DFT results

HSE06-D3//r2SCAN+rVV10 run on AlMe3 adsorbed on Ge(100)-(2×1), with one Cl on each dimer atom, coverage 0.78 per nm², intact (remark: not checked against measurements; at best metastable, as a reacted form is lower in r2SCAN+rVV10) finished: adsorption energy relative to ½ Al2Me6 = 0.08 eV
RPBE//r2SCAN+rVV10 run on H-terminated GaN(0001), reaction GaH(g) → GaH* (adsorption of a growth species), 0.75 ML H coverage, 1.05 nm² surface cell (remark: not checked against measurements) finished: energy change on adsorption ΔE = -1.61 eV
r2SCAN+rVV10 run on AlMe3 adsorbed on α-cristobalite SiO2(101) with 2.4 OSiMe3 and 2.4 OH per nm², molecularly adsorbed at 0.61 per nm² (remark: not checked against measurements; distant slab atoms move, so it may depend on the cell's size; one of several forms of this termination) finished: adsorption energy relative to ½ Al2Me6 = -0.42 eV
r2SCAN+rVV10 run on free-standing porous graphene (ten atoms of two edge-sharing hexagons removed, all 8 rim atoms singly H-terminated) with one Cl2 molecule on it (remark: r2SCAN+rVV10 missed its lab check on the few such cases measured; the molecule can also react with the sheet) finished: adsorption energy at the physisorption minimum (negative for binding) = -0.350 eV
r2SCAN+rVV10 run on one CO molecule on free-standing monolayer h-BN with a triangular nine-atom hole (six B and three N) whose 9 rim atoms each carry one H (remark: r2SCAN+rVV10 missed its lab check on the few such cases measured) finished: adsorption energy (in its physisorption well on the way in, negative if bound) = -0.185 eV, energy at the minimum within the aperture relative to the separated gas and sheet = -0.185 eV, adsorption energy (in its physisorption well on the way out, negative if bound) = -0.124 eV, barrier to pass through the sheet from its deepest physisorption well = 0.185 eV, overall permeation barrier measured from the well inside the opening = 0.184 eV
rev-vdW-DF2//r2SCAN+rVV10 run on AlCl3 adsorbed on fluorinated monoclinic HfO2(001), with 7.6 bridging F per nm², coverage 0.95 per nm², intact (remark: not checked against measurements; one of several forms of this termination; the surface is metastable, as it has a lower form) finished: adsorption energy with respect to 1/2 Al2Cl6(g) = -1.39 eV
rev-vdW-DF2//r2SCAN+rVV10 run on bare Si(001)-2×1 surface, reaction InCH3(g) → InCH3* (adsorption of a growth species), in-plane supercell area 2.36 nm² (remark: not checked against measurements) finished: energy change on adsorption ΔE = -1.96 eV
RPBE//r2SCAN+rVV10 run on c(4×4)β reconstruction of clean GaAs(001), reaction As4(g) → As4* (adsorption of a growth species), in-plane supercell area 1.28 nm² (remark: not checked against measurements) finished: energy change on adsorption ΔE = 0.25 eV
r2SCAN+rVV10 run on BH3/fluorinated α-Al2O3(0001) (15.3 bridging F nm⁻²), molecularly adsorbed at 0.73 per nm² (remark: not checked against measurements) finished: adsorption energy with respect to 1/2 B2H6(g) = 0.86 eV
HSE06-D3//r2SCAN+rVV10 run on AlMe3 adsorbed on Si0.5Ge0.5(100), with OH on each dimer's Si and H on its Ge, on alternate sides of the row, molecularly adsorbed at 0.82 per nm² (remark: not checked against measurements; one random arrangement of the alloy; at best metastable, as a reacted form is lower in r2SCAN+rVV10) finished: adsorption energy relative to ½ Al2Me6 = -0.92 eV
HSE06-D3(BJ)//r2SCAN+rVV10 run on clean AlN(10-10), reaction InCH3(g) → InCH3* (adsorption of a growth species), 1.23 nm² cell (remark: not checked against measurements) finished: energy change on adsorption ΔE = -2.29 eV
r2SCAN+rVV10 run on Me3Al on the unpassivated Nb(110) surface, molecularly adsorbed at 0.81 per nm² (remark: this method missed its lab check; at best metastable, as a reacted form is lower in r2SCAN+rVV10) finished: adsorption energy relative to ½ Al2Me6 = -1.87 eV
r2SCAN+rVV10 run on single Xe atom interacting with a perfect free-standing graphene monolayer (remark: r2SCAN+rVV10 missed its lab check on the few such cases measured) finished: adsorption energy at the physisorption minimum (negative for binding) = -0.154 eV
ωB97M-V//r2SCAN+rVV10 run on AlMe3 adsorbed on fluorinated bixbyite Y2O3(111), with 9.3 F per nm², molecularly adsorbed at 0.52 per nm² (remark: not checked against measurements; one of several forms of this termination) finished: adsorption energy relative to ½ Al2Me6 = -1.72 eV
rev-vdW-DF2 run on atomic B on the Si-terminated C54-TiSi2(111) surface, axes a < b < c, 1.5 B atoms/nm², most stable site (remark: this method missed its lab check on pure metals; the clean surface is partly reconstructed) finished: adsorption energy of B relative to gas-phase BH3 − 3/2 H2 (negative = exothermic) = -0.73 eV